An unsupported (100) film with a thickness of 0.52 nm, made of NbAs in I4₁md, no. 109 (3 atomic layers thick, [010] transport direction, T = 300 K) was studied in r2SCAN meta-GGA (remark: not checked against measurements; magnetic here, unlike the bulk, perhaps spuriously), where its width-normalised Sharvin conductance G_Sh/W equals 2.44 G₀/nm, its ballistic conductance per unit area equals 0.363 ×10¹⁵ S/m², its ballistic conductance per area normalized to the bulk value equals 7.20, its fraction of bulk conductivity at the same constant scattering time equals 3.42 and its majority-spin fraction of the ballistic conductance equals 52 %.
Within r2SCAN meta-GGA, a free-standing 0.72 nm thick (100) film of NiSi2 in Fm-3m (5 atomic layers, both faces Si-terminated, 300 K, current along [001]) (remark: not checked against measurements) is found to have a width-normalised Sharvin conductance G_Sh/W of 9.66 G₀/nm, a ballistic conductance per unit area of 1.04 ×10¹⁵ S/m², a ballistic conductance per area normalized to the bulk value of 2.00 and a fraction of bulk conductivity at the same constant scattering time of 2.37.
An unsupported (110) film with a thickness of 0.72 nm, made of Al₃Sc in Pm3̄m, no. 221 (5-atomic-layer slab, Al termination on both surfaces, ordered Cl overlayer adsorbed on the upper one at a coverage of 4.2 atoms/nm², 300 K, current ∥ [11̄0]) was studied in PBEsol on rescaled r2SCAN geometries (remark: not checked against measurements), where its ballistic conductance per unit width at E − E_F = -0.2 eV equals 5.70 G₀/nm, its ballistic conductance per unit width at E − E_F = -0.1 eV equals 5.48 G₀/nm, its ballistic conductance per unit width at E − E_F = +0.1 eV equals 4.42 G₀/nm and its ballistic conductance per unit width at E − E_F = +0.2 eV equals 4.12 G₀/nm.
An unsupported (111) film with a thickness of 3.01 nm, made of RuAl in Pm3̄m, no. 221 (35 atomic planes, both outermost planes Al, [101̄] transport at 300 K) was studied in PBEsol on rescaled r2SCAN geometries (remark: not checked against measurements), where its ballistic conductance per unit width at E − E_F = -0.2 eV equals 39.6 G₀/nm, its ballistic conductance per unit width at E − E_F = -0.1 eV equals 36.0 G₀/nm, its ballistic conductance per unit width at E − E_F = +0.1 eV equals 32.8 G₀/nm and its ballistic conductance per unit width at E − E_F = +0.2 eV equals 28.0 G₀/nm.
An unsupported (111) film with a thickness of 0.81 nm, made of RhSi in P2₁3, no. 198 (12 atomic layers thick, inequivalent surfaces, Rh termination on top, cleaved 0.81 Å above the next Si plane, current in the [12̄1] direction at 300 K) was studied in r2SCAN meta-GGA (remark: not checked against measurements; very sensitive to the Fermi level), where its width-normalised Sharvin conductance G_Sh/W equals 2.62 G₀/nm, its ballistic conductance per unit area equals 0.251 ×10¹⁵ S/m², its ballistic conductance per area normalized to the bulk value equals 2.54 and its fraction of bulk conductivity at the same constant scattering time equals 1.30.
An unsupported (010) film with a thickness of 0.67 nm, made of NiSi in Pnma, no. 62 (thickness: 4 atomic layers, top-side adsorbate: ordered H at 3.5 atoms/nm², temperature: 300 K, transport direction: [100]) was studied in r2SCAN meta-GGA (remark: not checked against measurements), where its ballistic conductance per unit width at E − E_F = -0.2 eV equals 3.26 G₀/nm, its ballistic conductance per unit width at E − E_F = -0.1 eV equals 3.79 G₀/nm, its ballistic conductance per unit width at E − E_F = +0.1 eV equals 4.10 G₀/nm and its ballistic conductance per unit width at E − E_F = +0.2 eV equals 5.01 G₀/nm.
Within RPBE on rescaled r2SCAN geometries, an unsupported (110) film with a thickness of 1.06 nm, made of IrAl in Pm3̄m, no. 221 (thickness: 5 atomic layers, top-side adsorbate: ordered O at 7.9 atoms/nm², temperature: 300 K, transport direction: [11̄0]) (remark: not checked against measurements) is found to have a ballistic conductance per unit width at E − E_F = -0.2 eV of 3.90 G₀/nm, a ballistic conductance per unit width at E − E_F = -0.1 eV of 4.01 G₀/nm, a ballistic conductance per unit width at E − E_F = +0.1 eV of 3.92 G₀/nm and a ballistic conductance per unit width at E − E_F = +0.2 eV of 3.84 G₀/nm.
An unsupported (111) film with a thickness of 3.08 nm, made of Ag in Fm3̄m, no. 225 (13 atomic layers thick, [12̄1] transport direction, T = 300 K) was studied in PBEsol on rescaled r2SCAN geometries (remark: not checked against measurements), where its width-normalised Sharvin conductance G_Sh/W equals 33.7 G₀/nm, its ballistic conductance per unit area equals 0.858 ×10¹⁵ S/m², its ballistic conductance per area normalized to the bulk value equals 0.968 and its fraction of bulk conductivity at the same constant scattering time equals 0.939.
A free-standing 0.92 nm thick (111) film of TiAl in P4/mmm (indices of the four-atom cell, 4 atomic layers, 300 K, current along [11-2]) was studied in r2SCAN meta-GGA (remark: not checked against measurements; magnetic here, unlike the bulk, perhaps spuriously; functionals differ widely on its moments), where its width-normalised Sharvin conductance G_Sh/W equals 6.37 G₀/nm, its ballistic conductance per unit area equals 0.533 ×10¹⁵ S/m², its ballistic conductance per area normalized to the bulk value equals 0.670, its fraction of bulk conductivity at the same constant scattering time equals 0.576 and its majority-spin fraction of the ballistic conductance equals 55 %.
Within PBEsol + non-self-consistent spin-orbit coupling on rescaled r2SCAN geometries, an unsupported (111) film with a thickness of 1.8 nm, made of RhAl in Pm3̄m, no. 221 (21 atomic planes, both outermost planes Al, [12̄1] transport at 300 K) (remark: not checked against measurements) is found to have a ballistic conductance per unit width at E − E_F = -0.2 eV of 9.95 G₀/nm, a ballistic conductance per unit width at E − E_F = -0.1 eV of 10.3 G₀/nm, a ballistic conductance per unit width at E − E_F = +0.1 eV of 10.3 G₀/nm and a ballistic conductance per unit width at E − E_F = +0.2 eV of 9.22 G₀/nm.
An unsupported (112̄0) film with a thickness of 0.74 nm, made of Co in P6₃/mmc, no. 194 (6 atomic layers thick, [11̄00] transport direction, T = 300 K) was studied in r2SCAN on rescaled PBEsol geometries (remark: not checked against measurements), where its ballistic conductance per unit width at E − E_F = -0.2 eV equals 8.01 G₀/nm, its ballistic conductance per unit width at E − E_F = -0.1 eV equals 8.53 G₀/nm, its ballistic conductance per unit width at E − E_F = +0.1 eV equals 9.10 G₀/nm and its ballistic conductance per unit width at E − E_F = +0.2 eV equals 9.34 G₀/nm.
Within r2SCAN meta-GGA, a free-standing 0.74 nm thick (111) film of NiAl in Pm-3m (9 atomic layers, both faces Al-terminated, with 7.1 N atoms/nm² adsorbed in an ordered layer on the top face, 300 K, current along [1-21]) (remark: not checked against measurements) is found to have a ballistic conductance per unit width at E − E_F = -0.2 eV of 4.79 G₀/nm, a ballistic conductance per unit width at E − E_F = -0.1 eV of 5.55 G₀/nm, a ballistic conductance per unit width at E − E_F = +0.1 eV of 5.02 G₀/nm and a ballistic conductance per unit width at E − E_F = +0.2 eV of 4.40 G₀/nm.
Within RPBE on rescaled r2SCAN geometries, a free-standing 1.17 nm thick (100) film of NbP in I41md (7 atomic layers, 300 K, current along [010]) (remark: not checked against measurements; functionals differ widely on its moments) is found to have a width-normalised Sharvin conductance G_Sh/W of 3.58 G₀/nm, a ballistic conductance per unit area of 0.235 ×10¹⁵ S/m², a ballistic conductance per area normalized to the bulk value of 3.79, a fraction of bulk conductivity at the same constant scattering time of 1.78 and a majority-spin fraction of the ballistic conductance of 60 %.
Within PBEsol on rescaled r2SCAN geometries, a free-standing 1.13 nm thick (110) film of Al in Fm-3m (8 atomic layers, 300 K, current along [1-10]) (remark: not checked against measurements) is found to have a width-normalised Sharvin conductance G_Sh/W of 21.0 G₀/nm, a ballistic conductance per unit area of 1.43 ×10¹⁵ S/m², a ballistic conductance per area normalized to the bulk value of 0.984 and a fraction of bulk conductivity at the same constant scattering time of 0.835.
Within RPBE on rescaled r2SCAN geometries, an unsupported (100) film with a thickness of 1.16 nm, made of Ir in Fm3̄m, no. 225 (6 atomic layers thick, [011] transport direction, T = 300 K) (remark: not checked against measurements) is found to have a width-normalised Sharvin conductance G_Sh/W of 25.3 G₀/nm, a ballistic conductance per unit area of 1.68 ×10¹⁵ S/m², a ballistic conductance per area normalized to the bulk value of 0.843 and a fraction of bulk conductivity at the same constant scattering time of 0.679.
Within PBEsol on rescaled r2SCAN geometries, an unsupported (111) film with a thickness of 0.91 nm, made of Mo in Im3̄m, no. 229 (10 atomic layers thick, [101̄] transport direction, T = 300 K) (remark: not checked against measurements) is found to have a ballistic conductance per unit width at E − E_F = -0.2 eV of 8.55 G₀/nm, a ballistic conductance per unit width at E − E_F = -0.1 eV of 7.61 G₀/nm, a ballistic conductance per unit width at E − E_F = +0.1 eV of 7.15 G₀/nm and a ballistic conductance per unit width at E − E_F = +0.2 eV of 6.16 G₀/nm.
An unsupported (110) film with a thickness of 0.67 nm, made of W in Im3̄m, no. 229 (thickness: 3 atomic layers, top-side adsorbate: ordered H at 7 atoms/nm², temperature: 300 K, transport direction: [001]) was studied in RPBE on rescaled r2SCAN geometries (remark: not checked against measurements), where its ballistic conductance per unit width at E − E_F = -0.2 eV equals 10.8 G₀/nm, its ballistic conductance per unit width at E − E_F = -0.1 eV equals 9.48 G₀/nm, its ballistic conductance per unit width at E − E_F = +0.1 eV equals 9.45 G₀/nm and its ballistic conductance per unit width at E − E_F = +0.2 eV equals 10.3 G₀/nm.
An unsupported (001) film with a thickness of 1.7 nm, made of TiSi₂ in Fddd, no. 70 (lattice parameters ordered a < b < c, thickness 8 atomic layers, top face covered with an ordered layer of adsorbed oxygen at 5.1 atoms/nm², [11̄0] transport at 300 K) was studied in RPBE on rescaled r2SCAN geometries (remark: not checked against measurements), where its width-normalised Sharvin conductance G_Sh/W equals 9.61 G₀/nm, its ballistic conductance per unit area equals 0.432 ×10¹⁵ S/m², its ballistic conductance per area normalized to the bulk value equals 0.705, its fraction of bulk conductivity at the same constant scattering time equals 0.446 and its ballistic conductance ratio G/G_clean (same crystallographic direction) equals 0.915.
An unsupported (112) film with a thickness of 0.43 nm, made of TaP in I4₁md, no. 109 ([11̄0] transport at 300 K, 4 atomic planes, top and bottom surfaces differ, upper one terminated by Ta) was studied in r2SCAN meta-GGA (remark: not checked against measurements), where its ballistic conductance per unit width at E − E_F = -0.2 eV equals 2.57 G₀/nm, its ballistic conductance per unit width at E − E_F = -0.1 eV equals 0.943 G₀/nm, its ballistic conductance per unit width at E − E_F = +0.1 eV equals 0.830 G₀/nm and its ballistic conductance per unit width at E − E_F = +0.2 eV equals 1.67 G₀/nm.
Within RPBE on rescaled r2SCAN geometries, an unsupported (110) film with a thickness of 4.05 nm, made of Cu in Fm3̄m, no. 225 (32 atomic layers thick, [001] transport direction, T = 300 K) (remark: not checked against measurements) is found to have a ballistic conductance per unit width at E − E_F = -0.2 eV of 47.5 G₀/nm, a ballistic conductance per unit width at E − E_F = -0.1 eV of 48.0 G₀/nm, a ballistic conductance per unit width at E − E_F = +0.1 eV of 48.8 G₀/nm and a ballistic conductance per unit width at E − E_F = +0.2 eV of 48.8 G₀/nm.
An unsupported (110) film with a thickness of 0.62 nm, made of RuSi in Pm3̄m, no. 221 (3 atomic layers thick, [11̄0] transport direction, T = 300 K) was studied in RPBE on rescaled r2SCAN geometries (remark: not checked against measurements), where its ballistic conductance per unit width at E − E_F = -0.2 eV equals 7.14 G₀/nm, its ballistic conductance per unit width at E − E_F = -0.1 eV equals 6.97 G₀/nm, its ballistic conductance per unit width at E − E_F = +0.1 eV equals 6.15 G₀/nm and its ballistic conductance per unit width at E − E_F = +0.2 eV equals 5.45 G₀/nm.
A free-standing 1.75 nm thick (0001) film of MoP in P-6m2 (11 atomic layers, both faces Mo-terminated, with 5.5 F atoms/nm² adsorbed in an ordered layer on the top face, 300 K, current along [1-100]) was studied in RPBE on rescaled r2SCAN geometries (remark: not checked against measurements), where its width-normalised Sharvin conductance G_Sh/W equals 13.6 G₀/nm, its ballistic conductance per unit area equals 0.600 ×10¹⁵ S/m², its ballistic conductance per area normalized to the bulk value equals 1.01, its fraction of bulk conductivity at the same constant scattering time equals 0.610 and its ballistic conductance ratio G/G_clean (same crystallographic direction) equals 0.992.
Within PBEsol on rescaled r2SCAN geometries, an unsupported (111) film with a thickness of 3.07 nm, made of CoSi₂ in Fm3̄m, no. 225 (30-atomic-layer slab, both surfaces Si-terminated, unrelaxed spacing of 0.77 Å to the subsurface Co layer, ordered O adlayer (8.2 atoms/nm²) on the top surface, T = 300 K, transport along [12̄1]) (remark: not checked against measurements) is found to have a width-normalised Sharvin conductance G_Sh/W of 28.1 G₀/nm, a ballistic conductance per unit area of 0.710 ×10¹⁵ S/m², a ballistic conductance per area normalized to the bulk value of 0.867, a fraction of bulk conductivity at the same constant scattering time of 0.669 and a ballistic conductance ratio G/G_clean (same crystallographic direction) of 0.931.
An unsupported (111) film with a thickness of 1.76 nm, made of Rh in Fm3̄m, no. 225 (thickness: 8 atomic layers, top-side adsorbate: ordered N at 8 atoms/nm², temperature: 300 K, transport direction: [12̄1]) was studied in RPBE on rescaled r2SCAN geometries (remark: not checked against measurements; functionals differ widely on its moments), where its width-normalised Sharvin conductance G_Sh/W equals 35.4 G₀/nm, its ballistic conductance per unit area equals 1.54 ×10¹⁵ S/m², its ballistic conductance per area normalized to the bulk value equals 0.684 and its fraction of bulk conductivity at the same constant scattering time equals 0.474.